Calculations on a (010)-oriented surface of BaSi in Pnma (10.2 Å thick film) with PBEsol yield a ⟨d_NN⟩ of 2.862 Å, a distance between the top and bottom atomic planes of the slab of 8.805 Å and a separation of the closest pair of atoms of 2.354 Å.
With HSE06, we obtain for a (10-10)-oriented surface of Sr2CaO3 in P-3m1 (9.2 Å thick film) a ⟨d_NN⟩ of 2.301 Å, a distance between the top and bottom atomic planes of the slab of 7.872 Å and a separation of the closest pair of atoms of 2.165 Å.
Calculations on the (100) surface of CaTiN2 in Pmmn (9.0 Å film) with HSE06 yield a ⟨d_NN⟩ of 1.995 Å, a distance between the top and bottom atomic planes of the slab of 7.513 Å and a separation of the closest pair of atoms of 1.767 Å.
Calculations on a (100)-oriented surface of Zr5MnSb2 in I4/mcm (11.0 Å thick film) with PBEsol yield a ⟨d_NN⟩ of 2.712 Å, a distance between the top and bottom atomic planes of the slab of 9.271 Å and a separation of the closest pair of atoms of 2.464 Å.
With HSE06, we obtain for a (010)-oriented surface of B4P2AsSb in Cm (6.7 Å thick film) a ⟨d_NN⟩ of 1.969 Å, a distance between the top and bottom atomic planes of the slab of 5.817 Å and a separation of the closest pair of atoms of 1.897 Å.
With r²SCAN, we obtain for a (100)-oriented surface of FeGe2 in I4/mcm (8.7 Å thick film) a ⟨d_NN⟩ of 2.449 Å, a distance between the top and bottom atomic planes of the slab of 7.873 Å and a separation of the closest pair of atoms of 2.431 Å.
With r²SCAN, we obtain for the (010) surface of Ca2LaIr in Pnma (14.4 Å film) a ⟨d_NN⟩ of 2.862 Å, a distance between the top and bottom atomic planes of the slab of 13.04 Å and a separation of the closest pair of atoms of 2.658 Å.
Calculations on a (100)-oriented surface of Y3Rh in Pnma (7.1 Å thick film) with r²SCAN yield a ⟨d_NN⟩ of 2.717 Å, a distance between the top and bottom atomic planes of the slab of 6.281 Å and a separation of the closest pair of atoms of 2.591 Å.
Calculations on a two-dimensional crystal of W3Mo2S10 in Cm (layer number N = 1) with r2SCAN+D3(BJ) yield a ⟨d_NN⟩ of 2.402 Å, a vertical distance between the top and bottom atoms of 3.119 Å, a lattice constant a of 3.172 Å and a b of 27.47 Å.
With r²SCAN, we obtain for the (001) surface of Ti2W2C3 in C2/m (10.3 Å film) a ⟨d_NN⟩ of 2.044 Å, a distance between the top and bottom atomic planes of the slab of 8.631 Å and a separation of the closest pair of atoms of 1.937 Å.
Calculations on a (11-20)-oriented surface of HgAs2 in P-3m1 (9.2 Å thick film) with PBEsol yield a ⟨d_NN⟩ of 2.573 Å, a distance between the top and bottom atomic planes of the slab of 7.670 Å and a separation of the closest pair of atoms of 2.468 Å.
With r²SCAN, we obtain for a (110)-oriented surface of ScHfCuGa in F-43m (6.9 Å thick film) a ⟨d_NN⟩ of 2.740 Å, a distance between the top and bottom atomic planes of the slab of 4.943 Å and a separation of the closest pair of atoms of 2.578 Å.
With r²SCAN, we obtain for the (100) surface of NbMo in P4/nmm (9.0 Å film) a ⟨d_NN⟩ of 2.680 Å, a distance between the top and bottom atomic planes of the slab of 6.837 Å and a separation of the closest pair of atoms of 2.650 Å.
Calculations on a (110)-oriented surface of Zr3GeO in Cmcm (10.1 Å thick film) with r²SCAN yield a ⟨d_NN⟩ of 2.340 Å, a distance between the top and bottom atomic planes of the slab of 8.927 Å and a separation of the closest pair of atoms of 2.194 Å.
With r²SCAN, we obtain for a (001)-oriented surface of CoNi in Pnma (9.9 Å thick film) a ⟨d_NN⟩ of 2.408 Å, a distance between the top and bottom atomic planes of the slab of 8.617 Å and a separation of the closest pair of atoms of 2.379 Å.
Calculations on a (10-10)-oriented surface of HfNiGe in P63mc (10.6 Å thick film) with r²SCAN yield a ⟨d_NN⟩ of 2.475 Å, a distance between the top and bottom atomic planes of the slab of 9.411 Å and a separation of the closest pair of atoms of 2.376 Å.
Calculations on a (10-10)-oriented surface of Sc3PtGa2Al3 in P-62m (5.8 Å thick film) with r²SCAN yield a ⟨d_NN⟩ of 2.652 Å, a distance between the top and bottom atomic planes of the slab of 4.612 Å and a separation of the closest pair of atoms of 2.612 Å.
With r²SCAN, we obtain for the (010) surface of IrSi in P21/c (20.5 Å film) a ⟨d_NN⟩ of 2.393 Å, a distance between the top and bottom atomic planes of the slab of 18.77 Å and a separation of the closest pair of atoms of 2.313 Å.
Calculations on a two-dimensional crystal of SiSb2Te4 in R-3m (layer number N = 1) with r2SCAN+rVV10 yield a ⟨d_NN⟩ of 2.952 Å, a vertical distance between the top and bottom atoms of 10.77 Å and a lattice constant a of 4.208 Å.
Calculations on a (001)-oriented surface of Ta2Mn in I4/mmm (9.7 Å thick film) with r²SCAN yield a ⟨d_NN⟩ of 2.619 Å, a distance between the top and bottom atomic planes of the slab of 7.767 Å and a separation of the closest pair of atoms of 2.593 Å.
With r²SCAN, we obtain for a (101)-oriented surface of PdZnIn4 in P4/mmm (14.8 Å thick film) a ⟨d_NN⟩ of 2.753 Å, a distance between the top and bottom atomic planes of the slab of 12.92 Å and a separation of the closest pair of atoms of 2.710 Å.
Calculations on the (110) surface of Sc3ZnAl2 in P4/mmm (7.0 Å film) with r²SCAN yield a ⟨d_NN⟩ of 2.886 Å, a distance between the top and bottom atomic planes of the slab of 4.785 Å and a separation of the closest pair of atoms of 2.802 Å.
With r²SCAN, we obtain for the (010) surface of W4Mo2C3 in Cm (13.5 Å film) a ⟨d_NN⟩ of 2.078 Å, a distance between the top and bottom atomic planes of the slab of 12.10 Å and a separation of the closest pair of atoms of 1.992 Å.
Calculations on the (100) surface of RuAl3 in P42/mnm (9.7 Å film) with r²SCAN yield a ⟨d_NN⟩ of 2.444 Å, a distance between the top and bottom atomic planes of the slab of 8.229 Å and a separation of the closest pair of atoms of 2.406 Å.